First-principles data

hybrid DFT (HSE06) predicts that triclinic diphosphorus tetrabromide (space group P-1, #2) has a calculated band gap of 3.0 eV.

hybrid DFT (HSE06) predicts that monoclinic LaBiTe$_{3}$ (space group C2/m, #12) has a calculated band gap of 1.1 eV.

hybrid DFT (HSE06) gives triclinic CdAlCl$_{4}$ (space group P-1, #2) a calculated band gap of 3.9 eV.

DFT (r2SCAN) predicts that tetragonal Ba$_{3}$Cd$_{4}$Zn$_{6}$Al$_{2}$ (space group I4/mmm, #139) has a calculated band gap of 0.0 eV.

r²SCAN+U predicts that triclinic Au$_{3}$Mo$_{4}$F$_{32}$ (space group P-1, #2) has a calculated band gap of 0.9 eV.

an optimally tuned hybrid with spin-orbit coupling predicts that Rb2MgH4 (space group Pnma) has a calculated band gap of 6.9 eV.

r²SCAN+D4 gives monoclinic SbSICl$_{8}$ (space group C2/m, #12) a calculated band gap of 1.6 eV.

DFT (PBE) gives rock salt yttrium monosulfide a calculated band gap of 0.0 eV. Experiment gives it a band gap of 0 eV (a metal, no gap).

DFT (r2SCAN) gives rhombohedral La$_{2}$TiVO$_{6}$ (space group R-3, #148) a calculated band gap of 0.6 eV.

hybrid DFT (HSE06) gives tetragonal TlGa$_{4}$P$_{5}$ (space group I-4, #82) a calculated band gap of 2.1 eV.

r²SCAN0 predicts that hexagonal KCaB$_{3}$O$_{3}$F$_{6}$ (space group P-6c2, #188) has a calculated band gap of 9.1 eV.

r²SCAN+rVV10 predicts that tetragonal RbVHSe (space group P4/mmm, #123) has a calculated band gap of 0.3 eV.

DFT (r2SCAN) gives BaMgO2 (space group P3121) a calculated band gap of 3.8 eV.

GW (G0W0@r²SCAN) gives PbS (space group Cmcm) (start: r²SCAN) a calculated band gap of 1.8 eV. In experiments on PbS (NaCl type, Fm-3m), the band gap is 0.42 eV.

hybrid DFT (HSE06) predicts that CsRbTlCl3 (space group I4/mmm) has a calculated band gap of 4.7 eV.

DFT (r2SCAN) gives Ta2B (space group I4/mcm) a calculated band gap of 0.0 eV. As measured, it has a band gap of 0 eV (C16 (Al2Cu type), a metal, no gap).